Simulation summary

compound	space group	case	functional	remark	net magnetic moment μ [μ_B/atom]
intermetallic Ti4CoAu8Al3	P4/mmm	at 8 GPa	r²SCAN	-	0.4
intermetallic Hf3FeRh2	P4/mmm	-	MS2	doubtful	0.2
intermetallic Y2IrCo3	R-3m	-	r²SCAN	-	0.7
calcium iron ruthenium selenide Ca3FeRuSe8	R3m	-	r²SCAN	-	0.3